Simulation summary

formula & space group & case & theory & remark & result \\
\hline
cesium uranyl chloride & C2/m & biaxially strained by +1.5% in the (010) plane & PET-OMat-S+D3(BJ) (machine-learned potential) & - & E_strained − E_unstrained 1.011 meV atom⁻¹; average in-plane stress (tensile positive) 0.372 GPa \\
Zn2Ge2PAs3 & P1 & +2% strain along [100], no Poisson relaxation & CHGNet 0.3.0 (machine-learned potential) & - & E_strained − E_unstrained 1.660 meV atom⁻¹; uniaxial normal stress (compression negative) 1.102 GPa \\
L12 Fe3Pt & Pm-3m & under uniaxial strain of +3% in the [110] direction & MACE-MPA-0 (machine-learned potential) & - & E_strained − E_unstrained 2.350 meV atom⁻¹; uniaxial normal stress (compression negative) 1.689 GPa \\
LiCdInSe3 & Cm & +3% biaxial strain in the (010) plane, other dimensions held & MACE-MPA-0 (machine-learned potential) & - & E_strained − E_unstrained 10.50 meV atom⁻¹; average in-plane stress (tensile positive) 1.861 GPa \\
HfTiNbSn & P4mm & +1.6% (001) biaxial strain, out-of-plane dimension fixed & PET-OMAD-S (machine-learned potential) & - & E_strained − E_unstrained 7.613 meV atom⁻¹; average in-plane stress (tensile positive) 3.878 GPa \\
thallium nitrite & P3121 & biaxially strained by -2.4% in the (0001) plane & MACE-MPA-0 (machine-learned potential) & - & E_strained − E_unstrained 2.177 meV atom⁻¹; average in-plane stress (tensile positive) -0.857 GPa \\
Tl2PdF3Br & Amm2 & shear strain of +6.75% between the [001] and [100] directions & vdW-DF-cx & - & E_strained − E_unstrained 2.889 meV atom⁻¹; shear stress component 0.617 GPa \\
Co2Pt2NiAl & C2/m & under uniaxial strain of -1.5% in the [001] direction & EAM (force field) & - & E_strained − E_unstrained 1.483 meV atom⁻¹; uniaxial normal stress (compression negative) -2.467 GPa \\
AlB2-type chromium diboride & - & biaxially strained by +1.5% in the (0001) plane & r2SCAN & doubtful & E_strained − E_unstrained 7.173 meV atom⁻¹; average in-plane stress (tensile positive) 9.841 GPa \\
YPd5Al4 & P4/mmm & +1.5% strain along [100], no Poisson relaxation & HISS & doubtful: differences from other cells or methods may come from unequal k-meshes, smearings or other settings & E_strained − E_unstrained 1.813 meV atom⁻¹; uniaxial normal stress (compression negative) 2.231 GPa \\
W3MoSi2 & Fmm2 & under uniaxial strain of +1% in the [100] direction & CHGNet 0.3.0 (machine-learned potential) & - & E_strained − E_unstrained 0.507 meV atom⁻¹; uniaxial normal stress (compression negative) 1.128 GPa \\
chalcopyrite CuGaS2 & I-42d & -3% uniaxial strain along [110], other dimensions held & PBEsol & doubtful: two programs disagree under PBEsol & E_strained − E_unstrained 8.202 meV atom⁻¹ \\
HgCd3Se2Te2 & R3m & -2% biaxial strain in the (10-10) plane & Stillinger-Weber (force field) & - & E_strained − E_unstrained 6.664 meV atom⁻¹; average in-plane stress (tensile positive) -1.751 GPa \\
Pt5S8Se2 & P-3m1 & under uniaxial strain of +2% in the [1-100] direction & r2SCAN+D3(BJ) & - & E_strained − E_unstrained 3.728 meV atom⁻¹; uniaxial normal stress (compression negative) 3.188 GPa \\
Ca2LaInS4 & P2/m & biaxially strained by +1.2% in the (001) plane & r2SCAN & - & E_strained − E_unstrained 1.651 meV atom⁻¹; average in-plane stress (tensile positive) 0.900 GPa \\
rock-salt gallium nitride & Fm-3m & +1.5% (110) biaxial strain, out-of-plane dimension fixed & LDA & - & E_strained − E_unstrained 7.406 meV atom⁻¹; average in-plane stress (tensile positive) 8.800 GPa \\